Simulation summary

ωB97M-V//ωB97X-D3(BJ) predicts that the gas-phase protolysis Co(tmeda)Cl2 + HCOOH → Co(tmeda)(HCOO)Cl + HCl (tmeda: tetramethylethylenediamine) (remark: this method missed its lab check on transition metals' reaction enthalpies) has an enthalpy of reaction at 298 K of 28.3 kJ/mol, a reaction Gibbs energy Δ_rG at 100 °C and 1 bar of 37.6 kJ/mol, a reaction Gibbs energy Δ_rG at 200 °C and 1 bar of 40.2 kJ/mol, a reaction Gibbs energy Δ_rG at 300 °C and 1 bar of 42.7 kJ/mol and a reaction Gibbs energy Δ_rG at 400 °C and 1 bar of 45.2 kJ/mol. CCSD(T)//ωB97X-D3(BJ) predicts that the gas-phase reaction HN(CH3)2 + Si(OCH3)(OSiH3)3 → Si(OH)(OSiH3)3 + N(CH3)3 (second reactant: a molecular model of a methoxy group; surface modeled: silica) (remark: not checked against measurements) has an enthalpy of reaction at 298 K of -43.2 kJ/mol. r2SCAN-D4//PBE0-D3(BJ) gives the gas-phase reaction Al(iPr-amd)Cl2 → Al(CH3)Cl2 + CH3CH(CH3)NCNCH(CH3)CH3 (iPr-amd: N,N'-diisopropylacetamidinate) (remark: not checked against measurements) a reaction enthalpy at 298 K of 276.4 kJ/mol. r2SCAN-D4//ωB97X-D3(BJ) predicts that the gas-phase reaction SiCl3(CH2CH2CH3) + Si(NH2)(OSiH3)3 → Si(OSiH3)3(NHSiCl2(CH2CH2CH3)) + HCl (second reactant: a molecular model of an amino group on oxide; surface modeled: silicon oxynitride) (remark: not checked against measurements) has an enthalpy of reaction at 298 K of 8.8 kJ/mol. r2SCAN-D4//PBE0-D3(BJ) gives the gas-phase reaction In(dmap)3 + H2O → In(OH)(dmap)2 + Hdmap (dmap: 1-dimethylamino-2-propoxo) (remark: not checked against measurements) a reaction enthalpy at 298 K of 17.0 kJ/mol. PBE0-D3(BJ) gives the gas-phase reaction cyclo[CH2CH2CH2CHCH] → cyclo[CH2CHCH2CHCH] + H (remark: not checked against measurements) a reaction enthalpy at 298 K of 384.7 kJ/mol and a ΔrS at 298 K, 1 bar of 116 J/(mol K). r2SCAN-D4//PBE0-D3(BJ) gives the gas-phase reaction SiH3OCH(CH2N(CH3)2)(CH3) → CH3N(CH2)CH3 + SiH3OCHCH3 (remark: not checked against measurements) a reaction enthalpy at 298 K of 297.2 kJ/mol. ωB97M(2)//PBE0-D3(BJ) predicts that the gas-phase reaction PH2(tBu) + HF → PH(tBu)F + H2 has a reaction enthalpy at 298 K of -12.5 kJ/mol. PBE0-D3(BJ) gives the gas-phase reaction CF2CCHC(CF2)OH → CF2CCCCF2 + H2O (remark: not checked against measurements) a reaction enthalpy at 298 K of 131.9 kJ/mol and a ΔrS at 298 K, 1 bar of 156 J/(mol K). CCSD(T)//PBE0-D3(BJ) gives the gas-phase reaction In(NEt2)3 + H2S → In(NEt2)2(SH) + HNEt2 (remark: not checked against measurements) a reaction enthalpy at 298 K of -81.2 kJ/mol. r2SCAN-D4//PBE0-D3(BJ) gives the gas-phase reaction ZrCl3(O2CH) → ZrHCl3 + CO2 (remark: not checked against measurements) a reaction enthalpy at 298 K of 177.8 kJ/mol. optB88-vdW//PBE0-D3(BJ) gives the gas-phase reaction Al(CH3CH(CH2)CH3)2(dmap) → Al(CH3CH(CH2)CH3)(dmap) + CH3CH(CH2)CH3 (dmap: 1-dimethylamino-2-propoxide) (remark: not checked against measurements) a reaction enthalpy at 298 K of 325.6 kJ/mol. ωB97M-V//PBE0-D3(BJ) gives the gas-phase reaction Al(iPr-amd)(C2H5)2 → Al(C2H5)2 + iPr-amd (iPr-amd: N,N'-diisopropylacetamidinate) (remark: not checked against measurements) a reaction enthalpy at 298 K of 523.2 kJ/mol. CCSD(T)//PBE0-D3(BJ) predicts that the gas-phase reaction Rh(MeCp)(chd) + H2 → RhH(chd) + MeCpH (chd: 1,3-cyclohexadiene) (remark: not checked against measurements) has a reaction enthalpy at 298 K of 256.9 kJ/mol. rev-vdW-DF2//PBE0-D3(BJ) predicts that the gas-phase reaction Al(dmap)I2 → Al(CH3NCH2CH(CH3)O)I2 + CH3 (dmap: 1-dimethylamino-2-propoxide) (remark: not checked against measurements) has a reaction enthalpy at 298 K of 299.0 kJ/mol. r2SCAN-D4//ωB97X-D3(BJ) gives the exchange reaction Rh(CH2CHCH2)3(g) + Al(CH3)3(g) → Rh(CH2CHCH2)2(CH3)(g) + Al(CH2CHCH2)(CH3)2(g) (remark: not checked against measurements) an enthalpy of reaction at 298 K of 63.1 kJ/mol. PW6B95-D3(BJ)//ωB97X-D3(BJ) predicts that the gas-phase reaction HN(CH3)2 + Si(NH2)(OSiH3)3 → NH3 + Si(OSiH3)3(N(CH3)2) (second reactant: a molecular model of an amino group on oxide; surface modeled: silicon oxynitride) (remark: not checked against measurements) has an enthalpy of reaction at 298 K of -4.1 kJ/mol. ωB97M-V//ωB97X-D3(BJ) gives the gas-phase ligand exchange Pt(CH3)3Cp + BH3 → PtH(CH3)2Cp + BH2CH3 (remark: not checked against measurements) an enthalpy of reaction at 298 K of -71.8 kJ/mol, a reaction Gibbs energy Δ_rG at 100 °C and 1 bar of -78.8 kJ/mol, a reaction Gibbs energy Δ_rG at 200 °C and 1 bar of -81.0 kJ/mol, a reaction Gibbs energy Δ_rG at 300 °C and 1 bar of -83.2 kJ/mol and a reaction Gibbs energy Δ_rG at 400 °C and 1 bar of -85.4 kJ/mol. ωB97M-V//PBE0-D3(BJ) gives the gas-phase reaction CoH(PF3)4 → CoH(PF3)3 + PF3 (remark: this method missed its lab check) a reaction enthalpy at 298 K of 186.0 kJ/mol. CCSD(T)//PBE0-D3(BJ) predicts that the gas-phase reaction Al(CH2CHCH2)(N(CH3)2)2 → Al(N(CH3)2) + CH3N(CH3)CH2CHCH2 (remark: not checked against measurements) has a reaction enthalpy at 298 K of 209.5 kJ/mol. ωB97M(2)//PBE0-D3(BJ) predicts that the gas-phase reaction GeCl4 + H2O → GeCl3(OH) + HCl (remark: not checked against measurements) has a reaction enthalpy at 298 K of 22.7 kJ/mol. r2SCAN-D4//PBE0-D3(BJ) gives the gas-phase reaction ZnF2 + H2O → ZnF(OH) + HF (remark: not checked against measurements) a reaction enthalpy at 298 K of 24.4 kJ/mol. r2SCAN-D4//ωB97X-D3(BJ) gives the gas-phase reaction Zr(N(CH3)2)4 + cyclo[NHSiH2NHSiH2] → Zr(NHSiH2NHSiH2N(CH3)2)(N(CH3)2)3 (second reactant: a molecular model of a silazane ring of two Si; surface modeled: silicon nitride) (remark: not checked against measurements; the new group bends back onto the metal, which a surface may not allow; a structure keeps a stray imaginary mode) an enthalpy of reaction at 298 K of -128.6 kJ/mol. r2SCAN+rVV10//PBE0-D3(BJ) predicts that the gas-phase reaction Al(N(CH3)2)Cl2 → AlCl2 + N(CH3)2 (remark: not checked against measurements) has a reaction enthalpy at 298 K of 360.6 kJ/mol.